Q: What does DFT (r2SCAN) give for CaPt3As (space group #107) (remark: metallic, and in good metals electrons carry most of the heat)?
A: The bulk over shear modulus is 3.16, the longitudinal sound speed is 4.06 km/s, the transverse sound speed is 1.91 km/s, the mean sound speed is 2.15 km/s, the Debye temperature is 243 K and the minimum lattice thermal conductivity is 0.63 W/(m K).

Q: What does DFT (r2SCAN) give for HfRh6Sn (space group #123) (remark: metallic, and in good metals electrons carry most of the heat)?
A: The bulk over shear modulus is 2.15, the longitudinal sound speed is 5.45 km/s, the transverse sound speed is 2.92 km/s, the mean sound speed is 3.26 km/s, the Debye temperature is 393 K and the minimum lattice thermal conductivity is 1.0 W/(m K).

Q: What does DFT (r2SCAN) give for ScAuAl (space group Pnma) (remark: metallic, and in good metals electrons carry most of the heat)?
A: The bulk over shear modulus is 2.32, the longitudinal sound speed is 4.74 km/s, the transverse sound speed is 2.48 km/s, the mean sound speed is 2.77 km/s, the Debye temperature is 312 K and the minimum lattice thermal conductivity is 0.77 W/(m K).

Task: estimate the r2SCAN+rVV10 result for C22H24N4O4Zn (space group P-1).
Answer: bulk over shear modulus 2.41, longitudinal sound speed 3.78 km/s, transverse sound speed 1.95 km/s, mean sound speed 2.19 km/s, Debye temperature 310 K and minimum lattice thermal conductivity 0.97 W/(m K)